Simulation summary

compound & space group & system & functional & remark & result \\
\hline
Ca1 La1 Lu1 Zn1 & I4/mmm, #139 & - & PET-OMat-S (machine-learned potential) & - & incompressibility 31 GPa \\
ordered HgS₀.₄Se₀.₆ & R3m, #160 & - & DFT-PBEsol & without LO-TO splitting & highest-frequency Γ mode without LO–TO splitting 267 cm⁻¹ \\
C6 Si5 Ti1 & P3m1, #156 & - & DFT-PBEsol & - & single-crystal elastic constant C13 76.01 GPa; single-crystal elastic constant C33 481.9 GPa; single-crystal elastic constant C44 26.67 GPa; polycrystalline Poisson's ratio ν (Hill average) 0.321 \\
Ba1 Sr1 Zn1 & P4/mmm, #123 & - & DFT-PBEsol & - & in-plane ρλ product 15.70 10⁻¹⁶ Ω m²; bulk resistivity × MFP, c direction 28.11 10⁻¹⁶ Ω m²; polycrystalline Poisson's ratio ν (Hill average) 0.222; polycrystalline longitudinal sound velocity 2.834 km/s; polycrystalline transverse sound velocity 1.695 km/s; θ_D from the mean sound velocity 166.4 K \\
Cl4 Li1 Mg1 Na1 & P2/m, #10 & - & DFT-r2SCAN & - & static ε_r 6 \\
Ni1 Pt3 Ta6 & Amm2, #38 & +1.5% biaxial strain in the (100) plane & EAM (force field) & - & lowest zone-center optical phonon frequency (negative if imaginary) 39.38 cm⁻¹ \\
ordered Mg₀.₂₅Hg₀.₇₅O & Cmmm, #65 & - & DFT-r2SCAN & - & density of electronic states g(E) within roughly 0.2 eV on either side of the Fermi level 0.109 states/eV per atom \\
Pd9InSb2 & P-3m1 & +2.25% shear strain between [0001] and [1-100] & SevenNet-0 (machine-learned potential) & - & strain-induced change in total energy 0.736 meV per atom; shear stress 0.624 GPa \\